Simulation summary

At the hybrid DFT (HSE06) level, NaGe3SbTe5 (No. 160) shows a calculated band gap of 1.1 eV.

According to hybrid DFT (HSE06), Ag4CuBr5 (No. 160) has a calculated band gap of 2.0 eV.

At the hybrid DFT (HSE06) level, KTl(CN)4 (I41/a) shows a calculated band gap of 7.1 eV.

At the hybrid DFT (HSE06) level, silica (No. 19) shows a calculated band gap of 7.5 eV. Experimentally, SiO2 (phase not stated) has a band gap of 9.0 eV (300 K).

According to hybrid DFT (HSE06), double perovskite La2MnTiO6 has a calculated band gap of 3.1 eV.

According to hybrid DFT (HSE06), Hg3ZnTe4 (I-42m) has a calculated band gap of 0.4 eV.

According to hybrid DFT (HSE06), La6MoO12 (No. 148) has a calculated band gap of 3.7 eV.

At the r2SCANh level, CaSnSiO5 (C2/c) shows a calculated band gap of 5.2 eV.

According to r2SCAN+rVV10, Al2BiAs (I-42d) has a calculated band gap of 1.2 eV.

At the r2SCANh level, Cu2MgGeTe4 (No. 121) shows a calculated band gap of 0.9 eV.

According to DFT (r2SCAN), Pd8AuTe2 (No. 62) has a calculated band gap of 0.0 eV.

According to hybrid DFT (HSE06), dysprosium indate (No. 185) (remark: 4f levels left out) has a calculated band gap of 3.5 eV.